Simulation summary

| Compound | Space group | Theory | Result |
|---|---|---|---|
| Au8Mg2Pd | C2/m | r2SCAN meta-GGA | mean Bader basin volume (Mg) 5.5 Å³; mean Bader basin volume (Pd) 18.1 Å³; mean Bader basin volume (Au) 19.9 Å³ |
| GaInMg5 | P4/mmm | r2SCAN meta-GGA | mean Bader basin volume (Mg) 11.9 Å³; mean Bader basin volume (In) 48.6 Å³; mean Bader basin volume (Ga) 48.8 Å³ |
| Zr2GeAs3 | P-4m2 | r2SCAN meta-GGA | mean Bader basin volume (Zr) 13.8 Å³; mean Bader basin volume (Ge) 18.4 Å³; mean Bader basin volume (As) 22.8 Å³ |
| MoSc | Imma | r2SCAN meta-GGA | mean Bader basin volume (Sc) 12.2 Å³; mean Bader basin volume (Mo) 26.2 Å³ |
| AlMg8Zn2 | Immm | r2SCAN meta-GGA | mean Bader basin volume (Mg) 8.8 Å³; mean Bader basin volume (Zn) 47.3 Å³; mean Bader basin volume (Al) 58.2 Å³ |
| Na3O2Tl | Pnma | r2SCAN meta-GGA | mean Bader basin volume (Na) 9.6 Å³; mean Bader basin volume (Tl) 34.2 Å³; mean Bader basin volume (O) 19.5 Å³ |
| LiMg3Zn | Cmcm | r2SCAN meta-GGA | mean Bader basin volume (Li) 3.9 Å³; mean Bader basin volume (Mg) 12.8 Å³; mean Bader basin volume (Zn) 49.5 Å³ |
| TbRu2CP | Cmcm | r2SCAN meta-GGA | mean Bader basin volume (Tb) 15.2 Å³; mean Bader basin volume (Ru) 15.5 Å³; mean Bader basin volume (C) 11.6 Å³; mean Bader basin volume (P) 15.2 Å³ |
| AgAlLaZn2 | Imm2 | r2SCAN meta-GGA | mean Bader basin volume (La) 23.5 Å³; mean Bader basin volume (Ag) 24.3 Å³; mean Bader basin volume (Zn) 20.1 Å³; mean Bader basin volume (Al) 14.6 Å³ |
| Ga2MnV | P4/mmm | r2SCAN meta-GGA | mean Bader basin volume (V) 11.8 Å³; mean Bader basin volume (Mn) 12.4 Å³; mean Bader basin volume (Ga) 15.6 Å³ |
| HoCr2Si2 | I4/mmm | r2SCAN meta-GGA | mean Bader basin volume (Ho) 16.0 Å³; mean Bader basin volume (Cr) 13.3 Å³; mean Bader basin volume (Si) 20.5 Å³ |
| La2Ag4Al5 | Fmmm | r2SCAN meta-GGA | mean Bader basin volume (La) 23.6 Å³; mean Bader basin volume (Ag) 26.1 Å³; mean Bader basin volume (Al) 16.1 Å³ |
| Ag2MgSnTe4 | I-4 | r²SCAN+rVV10 | mean Bader basin volume (Ag) 25.5 Å³; mean Bader basin volume (Mg) 7.7 Å³; mean Bader basin volume (Sn) 26.3 Å³; mean Bader basin volume (Te) 44.8 Å³ |
| ordered Ta0.5Nb0.5Se2 | C2/m | r²SCAN+rVV10 | mean Bader basin volume (Ta) 13.5 Å³; mean Bader basin volume (Nb) 13.4 Å³; mean Bader basin volume (Se) 26.4 Å³ |
| Ag3IrCl7 | Cm | r²SCAN+rVV10 | mean Bader basin volume (Ag) 20.0 Å³; mean Bader basin volume (Ir) 14.3 Å³; mean Bader basin volume (Cl) 25.5 Å³ |
| Al4Ni2ZnZr | I4/mmm | r2SCAN meta-GGA | mean Bader basin volume (Zr) 15.6 Å³; mean Bader basin volume (Ni) 20.4 Å³; mean Bader basin volume (Zn) 17.6 Å³; mean Bader basin volume (Al) 10.3 Å³ |